First-principles data

OH-terminated α-cristobalite SiO₂(101) with 4.9 single Si-OH groups per nm², band of the Si-O stretch of O bonded to Hf and Si (mixed with the Hf-O stretch of O bonded to Hf and Si; one mode per cell) at the reacting site before the step O-Hf(NEtMe)(OH)2* + H2O → O-Hf(OH)3* + HNEtMe (earlier: Hf(NEtMe)4 binds at O-H and loses NEtMe as HNEtMe, then H2O replaces the grafted group's NEtMe with OH, releasing HNEtMe (twice)), 1.6 nm² cell / DFT (PBEsol) (remark: not checked against measurements) / infrared intensity (per cell, field normal to the surface) 280 km/mol